Task: estimate the r2SCAN result for triclinic Cs₂TiSnW₂O₁₆As₂ [P1].
Answer: E_form -2.11 eV per atom

Task: estimate the r2SCAN+rVV10 result for orthorhombic NiGeS [Pbca].
Answer: E_form -0.45 eV per atom

Q: What does r2SCAN give for Ag5CdSi [P4/mmm]?
A: The E_form is 0.09 eV per atom.

Q: What does HSE06+D3 give for rhombohedral SiAsH [R3m]?
A: The E_form is 0.01 eV per atom.

Task: estimate the r2SCAN+rVV10 result for orthorhombic TaAgRb₂Se₄ [Fddd].
Answer: E_form -1.08 eV per atom

Q: What does HSE06+D3 give for tetragonal Ga₂ZnSiSb₄ [I-42m]?
A: The E_form is -0.07 eV per atom.

Q: What does r2SCAN give for trigonal Ag₇Ti₃C₂ [P-3m1]?
A: The E_form is -0.35 eV per atom.

Q: What does r2SCAN+rVV10 give for Bi4CuRh4SnIr3Te3Se8 [R3]?
A: The E_form is -0.42 eV per atom.

Task: estimate the r2SCAN result for antifluorite Na₂O.
Answer: E_form -1.36 eV per atom
Experiment gives it a formation enthalpy of -414.22 kJ/mol, or -1.431 eV/atom (298.15 K).

Task: estimate the r2SCAN result for Be5Al6O14 [P21].
Answer: E_form -3.04 eV per atom

Q: What does r2SCAN+D3 give for trigonal BaNaAsS₃ [P-3]?
A: The E_form is -1.33 eV per atom.

Task: estimate the r2SCAN result for hexagonal SnTiHf₄C₄ [P6₃mc].
Answer: E_form -0.98 eV per atom

Q: What does r2SCAN+rVV10 give for trigonal InSi₂AsSe₆ [P-31c]?
A: The E_form is -0.44 eV per atom.

Q: What does r2SCAN give for monoclinic FeMgYSrO₆ [Pc]?
A: The E_form is -2.70 eV per atom.

Q: What does r2SCAN+D4 give for Hf4AsN4Br2 [P63/mmc]?
A: The E_form is -1.77 eV per atom.

Q: What does r2SCAN give for orthorhombic MnBaO₄ [Pnma]?
A: The E_form is -2.21 eV per atom.
As measured, it has a formation enthalpy of -282 kcal/mol.

Q: What does HSE06+D3 give for trigonal SnHfSe₄ [P-3m1]?
A: The E_form is -0.99 eV per atom.

Task: estimate the r2SCAN result for tetragonal WTi₃O [P4/mmm].
Answer: E_form -1.15 eV per atom

Q: What does r2SCAN give for trigonal Ru₃Ti₃AsP₂ [P3]?
A: The E_form is -0.99 eV per atom.

Q: What does r2SCAN+rVV10 give for orthorhombic TaAgCs₂Te₄ [Fddd]?
A: The E_form is -0.78 eV per atom.

Task: estimate the r2SCAN result for tetragonal AlAuS₂ [I-42d].
Answer: E_form -0.71 eV per atom

Q: What does r2SCAN give for Ca6FeN5 [P63/mcm]?
A: The E_form is -0.95 eV per atom.

Q: What does r2SCAN give for sodalite-type SrB₃C₃?
A: The E_form is 0.03 eV per atom.

Task: estimate the r2SCAN+rVV10 result for cubic NF₈B [P-43m].
Answer: E_form -1.59 eV per atom

Task: estimate the r2SCAN result for TcIrSi3 [Pbcn].
Answer: E_form -0.62 eV per atom

Q: What does r2SCAN+rVV10 give for tetragonal XeF₂ [I4/mmm]?
A: The E_form is -0.70 eV per atom.
When XeF2 (I4/mmm) is measured, the formation enthalpy is -39.2 kcal/mol (solid, 298 K).

Task: estimate the r2SCAN+rVV10 result for tetragonal Cs₄OI₂ [I4/mmm].
Answer: E_form -1.55 eV per atom

Q: What does r2SCAN give for orthorhombic Ra₂Ge [Pnma]?
A: The E_form is -0.47 eV per atom.

Q: What does optB86b-vdW give for monoclinic TaSe₃ [P2₁/m]?
A: The E_form is -0.66 eV per atom.

Q: What does r2SCAN+rVV10 give for hexagonal AgOs₃Re₂ [P-6m2]?
A: The E_form is 0.08 eV per atom.

Q: What does r2SCAN give for Fe2Ge [P-62m]?
A: The E_form is 0.04 eV per atom.

Q: What does r2SCAN give for monoclinic AuAg₂Ge₂Si₃P₆ [Cm]?
A: The E_form is -0.16 eV per atom.